When the etch step (*O)2Si(OH)2 + H2O(g) → (*O)Si(OH)3 + *OH (H2O breaking the Si-O back bond; once the site has reacted with 1 H2O) on OH-terminated amorphous SiO2 (4.1 OH nm⁻²) (at the Si that starts bonded to O at 1.61, O at 1.63, O at 1.63 and O at 1.63 Å, whose 1.63 Å bond breaks, 1.45 nm² cell) is calculated with r2SCAN+rVV10 (remark: one patch of a glass that a learned potential made; one site of one small amorphous model; the surface is metastable, as it has a lower form), the highest occupied level of the slab (before the step, relative to vacuum) is -8.05 eV, the lowest unoccupied level of the slab (before the step, relative to vacuum) is -1.75 eV and the change in the cell's outward dipole (with the products adsorbed, from the surface before the step) is 0.07 e Å.
We ran r2SCAN+rVV10 on the etch step (*N)2SnF2 + HCl(g) → (*N)SnClF2 + *NH (HCl breaking the Sn-N back bond; once the site has reacted with 1 HF; Sn in place of the reacting Si atom; the site also has a dative bond to *NH2) on β-Si3N4(0001) surface with 6.0 NH2 groups and 6.0 NH groups per nm² (1.50 nm² cell) and found that its highest occupied level of the slab (before the step, relative to vacuum) is -4.71 eV, its lowest unoccupied level of the slab (before the step, relative to vacuum) is -1.01 eV and its change in the cell's outward dipole (with the products adsorbed, from the surface before the step) is -0.44 e Å.